First-principles data

Compound, Case, Method, Remark, Bader net atomic charge (NAC) of Sc [e], Total net charge on the ligands (Bader) [e], Outward displacement Δz of the scandium atom [Å], Shortest scandium–surface bond length [Å], "Nb(Sc–surface), remaining"
bare bixbyite Sc2O3(111) surface, "top Sc atom (originally bonded to 5 O) carrying 3 CH3COO (the surface has 3 H on its O atoms), 1.67 nm² supercell", r2SCAN+rVV10, a state may be metastable, 2.09, -2.39, 0.10, 1.93, 3